Computed values

LAK on r2SCAN geometries run on InGaZnO4 (amorphous, quench rate = 270 K/ps), Ga atom (bonded to 4 O; 3.97 Å from the defect) at an O vacancy (charge +2; the missing O was bonded to 1 In, 1 Ga and 1 Zn; nearest metals Ga at 1.7 Å, Zn at 2.4 Å, In at 2.9 Å, Zn at 3.1 Å and In at 3.6 Å) (remark: such values missed their lab check; a learned potential made the glass; the structure isn't a minimum in HSE06) finished: nuclear quadrupole coupling constant C_Q of ⁷¹Ga = 16.9 MHz
r2SCAN+rVV10 run on amorphous SiO2 surface model (OH coverage = 4.1 nm⁻²), band of the bend of OH bonded to Si (mixed with the Si-O stretch of OH bonded to Si; motion of the slab's own bonds; the higher in wavenumber of 2 such; one mode per cell) at the reacting site before the step O-H* + O-Hf(NEtMe)3* → (O)2Hf(NEtMe)2* + HNEtMe (earlier: Hf(NEtMe)4 binds at O-H and loses NEtMe as HNEtMe), supercell cross-section 1.5 nm² (remark: such values missed their lab check in r2SCAN+rVV10; one small patch, and a learned potential made the glass) finished: harmonic wavenumber = 1057 1/cm